Simulation summary

PBEsol predicts that a (100)-oriented surface of AgCl (P42/mnm) (3.5 Å thin film) has a theoretical smallest direct gap of 1.790 eV. In experiments on bulk AgCl (phase not stated), the smallest direct gap is 5.46 eV (4.2 K, exciton peak plus binding energy, optical absorption).
MACE-MPA-0 (machine-learned potential) predicts that Hf8Ni4As3P (Cm) has an atomic volume of 16.9 Å³/atom.
vdW-DF3-opt1 gives Ag substituting for Pb (11-fold site) in Ba3Pb5 (Cmcm) (1 in 20) a density of states within about 0.4 eV of the Fermi energy of 0.550 states/eV per atom.
PBEsol gives a Ge_{Al} center in Sr3Al2Si2 (C2/m) (substitution level 1/10) a density of states within about 0.4 eV of the Fermi energy of 0.374 states/eV per atom.
r²SCAN predicts that a (100)-oriented surface of Ti3MoC4 (I4/mmm) (8.6 Å thin film) has a surface energy σ of 1.53 J/m².
PBEsol gives In2Ga2AlAs5 (I-4m2) a theoretical largest Eg near the Fermi energy of 0.247 eV and a theoretical E_LUMO − E_HOMO of 0.247 eV.
SCAN predicts that Hf substituting for Sc in ScTiMn4 (F-43m) (1 in 4) (remark: doubtful: it includes the strain energy of another functional's geometry) has a substitution energy E_sub of -0.56 eV.
r²SCAN gives a (100)-oriented slab of MgHfBi (~11 Å thick ({110} of the parent tetragonal lattice), outermost Mg replaced by Cd) a density of states within about 0.2 eV of the Fermi energy of 0.381 states/eV per atom.
r²SCAN gives ordered Hf0.75Ti0.25Te2 (R-3m) a density of states within about 0.4 eV of the Fermi energy of 0.275 states/eV per atom.
r²SCAN gives a neutral F_{i} center in Cs3IrF6 (C2/m) (calculated in a cell of 30 atoms) a net μ_spin per cell of 1 Bohr magnetons.
LDA predicts that a (001)-oriented slab of MnSi2 (thickness ≈ 15 Å) has a density of states within about 0.2 eV of the Fermi energy of 0.633 states/eV per atom, a spin polarisation of the electronic states near the Fermi level of 18.35 % and a largest on-site spin moment of 0.835 Bohr magnetons.
PBEsol predicts that a (100)-oriented slab of AuIn8Bi2 (~8 Å thick, indexed on the ordered crystal's axes, outermost In replaced by Ga) has a mean distance to the closest neighbouring atom of 2.952 Å, a z_max − z_min of the atomic positions of 5.263 Å and a distance from a substituent to the closest unsubstituted atom of the slab of 2.936 Å.
r²SCAN predicts that a (11-20)-oriented surface of Sc2SiSe (R-3m) (7.6 Å thin film) has a surface energy σ of 1.33 J/m².
r²SCAN gives a (100)-oriented surface of ZrNbSb (Pnma) (14.7 Å thin film) a WF of 2.97 eV.
r²SCAN gives a neutral V_{Fe} center in SrAcFeO4 (I4mm) (35-atom supercell, referenced to the pure elements) (remark: doubtful) a defect formation energy of 3.25 eV.
PBEsol+DMFT predicts that an Al_{Si} center in CuSiO3 (Pmma) (x_Al = 8.33%) (remark: not the ground state) has a largest lasting magnetic moment of any d shell in the paramagnetic regime of 0.849 Bohr magnetons and a largest instantaneous d-electron local moment of 0.934 Bohr magnetons.